Simulation summary

Calculations on the (100) face of MnSe4SiTl2 (I-42m, no. 121) (11.9 Å film) with r2SCAN (remark: not the ground state) yield an ionization energy of 5.6 eV.
With r2SCAN, we obtain for the (11-20) surface of Al5P2AsSb2 (R3m) (4.1 Å film) an ionization energy of 5.8 eV.